CNbPTa in No. 187, (11-20) surface plane, slab thickness = 8.1 Å; GGA-PBE (remark: doubtful: the cells may differ in a second way, such as a distortion that only some of them made, so their differences needn't come from the stated change); average nearest-neighbor distance: 2.203 Å; smallest interatomic separation: 1.999 Å
Al2AsSb in No. 99, atomically thin sheet, layer count 4; PBE+D3(BJ); average nearest-neighbor distance: 2.611 Å; distance between the outermost atomic planes: 20.05 Å; mean spacing of neighbouring layers: 5.561 Å
LaLuO3, (11-20) film, about 8 Å thick (on the ordered crystal's own axes), with Y for the outermost La; GGA-PBE; average nearest-neighbor distance: 2.156 Å; distance between the outermost atomic planes: 5.863 Å; minimum distance d_min from a substitution site to any atom in the rest of the slab: 2.124 Å
GaIn3SSeTe2, atomically thin sheet; GGA-PBE; average nearest-neighbor distance: 2.614 Å; distance between the outermost atomic planes: 5.478 Å; lattice parameter a: 4.143 Å; lattice parameter b: 7.123 Å; mean nearest-neighbour (NN) distance of indium for a coordination number of 4: 2.748 Å; mean nearest-neighbour (NN) distance of gallium for a coordination number of 4: 2.619 Å
Al2BaIn2 in No. 44, (010) surface plane, slab thickness = 9.5 Å; GGA-PBEsol; average nearest-neighbor distance: 2.915 Å; distance between the top and bottom atomic planes of the slab: 7.614 Å; smallest interatomic separation: 2.705 Å
zincblende GaSb in No. 216, (110) surface plane, slab thickness = 4.3 Å; GGA-PBEsol; average nearest-neighbor distance: 2.607 Å; distance between the top and bottom atomic planes of the slab: 2.755 Å; smallest interatomic separation: 2.607 Å
MnP-type PdSn, (100) surface plane, slab thickness = 6.2 Å; GGA-PBE; average nearest-neighbor distance: 2.677 Å; distance between the top and bottom atomic planes of the slab: 5.357 Å; smallest interatomic separation: 2.667 Å
C2Hf3N, film with its surfaces parallel to the (001) planes, approximately 14 Å thick, with Si on the outermost C sites; GGA-PBEsol; average nearest-neighbor distance: 2.250 Å; distance between the outermost atomic planes: 13.46 Å; minimum distance d_min from a substitution site to any atom in the rest of the slab: 2.575 Å
HfS4Zr in No. 119, (100) surface plane, slab thickness = 10.1 Å; r2SCAN meta-GGA; average nearest-neighbor distance: 2.433 Å; distance between the top and bottom atomic planes of the slab: 8.233 Å; smallest interatomic separation: 2.349 Å
AlGa2Sb3 in No. 44, (100) surface plane, slab thickness = 4.4 Å; GGA-PBE; average nearest-neighbor distance: 2.644 Å; distance between the top and bottom atomic planes of the slab: 2.827 Å; smallest interatomic separation: 2.642 Å
tetragonal HfO2, (100) surface plane, slab thickness = 8.9 Å; r2SCAN meta-GGA; average nearest-neighbor distance: 2.050 Å; distance between the top and bottom atomic planes of the slab: 7.285 Å; smallest interatomic separation: 2.000 Å
CHf2Mo2N in No. 65, (100) surface plane, slab thickness = 3.5 Å; GGA-PBEsol; average nearest-neighbor distance: 2.089 Å; distance between the top and bottom atomic planes of the slab: 2.533 Å; smallest interatomic separation: 2.006 Å
Ra, (110) film, about 11 Å thick, with Hf for the outermost Ra; GGA-PBEsol; average nearest-neighbor distance: 2.951 Å; distance between the outermost atomic planes: 3.032 Å; minimum distance d_min from a substitution site to any atom in the rest of the slab: 2.951 Å
C2SiTi in No. 156, (11-20) surface plane, slab thickness = 8.1 Å; GGA-PBE; average nearest-neighbor distance: 1.885 Å; distance between the top and bottom atomic planes of the slab: 6.796 Å; smallest interatomic separation: 1.795 Å
Mn2SiV in No. 225, (110) surface plane, slab thickness = 7.9 Å; GGA-PBEsol (remark: doubtful); average nearest-neighbor distance: 2.395 Å; distance between the top and bottom atomic planes of the slab: 6.154 Å; smallest interatomic separation: 2.381 Å
CoFeMnNi in No. 99, (110) surface plane, slab thickness = 4.1 Å; GGA-PBE; average nearest-neighbor distance: 2.372 Å; distance between the top and bottom atomic planes of the slab: 2.185 Å; smallest interatomic separation: 2.320 Å
Ge3SSeTe in No. 8, (010) surface plane, slab thickness = 10.0 Å; GGA-PBE; average nearest-neighbor distance: 2.542 Å; distance between the top and bottom atomic planes of the slab: 8.412 Å; smallest interatomic separation: 2.288 Å
rocksalt CaO in No. 225, (001) surface plane, slab thickness = 14.3 Å; GGA-PBEsol; average nearest-neighbor distance: 2.355 Å; distance between the top and bottom atomic planes of the slab: 11.88 Å; smallest interatomic separation: 2.335 Å
W2Mo5 in C2/m, (100) surface, 4.7 Å film; GGA-PBEsol; average nearest-neighbor distance: 2.446 Å; distance between the top and bottom atomic planes of the slab: 3.468 Å; smallest interatomic separation: 2.403 Å
cubic OSZr, (001) surface plane, slab thickness = 5.6 Å; DFT-LDA; average nearest-neighbor distance: 2.103 Å; distance between the top and bottom atomic planes of the slab: 4.285 Å; smallest interatomic separation: 1.896 Å
GaInP2 in No. 156, (11-20) surface plane, slab thickness = 8.0 Å; r2SCAN meta-GGA; average nearest-neighbor distance: 2.379 Å; distance between the top and bottom atomic planes of the slab: 6.661 Å; smallest interatomic separation: 2.300 Å
CaF2-type Al2Pt, (111) surface plane, slab thickness = 13.6 Å; GGA-PBEsol; average nearest-neighbor distance: 2.520 Å; distance between the top and bottom atomic planes of the slab: 11.39 Å; smallest interatomic separation: 2.484 Å
rosiaite-type CaO6Sb2, (11-20) surface plane, slab thickness = 10.5 Å; GGA-PBEsol; average nearest-neighbor distance: 2.003 Å; distance between the top and bottom atomic planes of the slab: 9.882 Å; smallest interatomic separation: 1.868 Å
In5GaSe6 in Cm, sheet, 1 layer; r2SCAN+D3(BJ); average nearest-neighbor distance: 2.593 Å; distance between the outermost atomic planes: 5.416 Å; lattice parameter a: 3.967 Å; lattice parameter b: 20.64 Å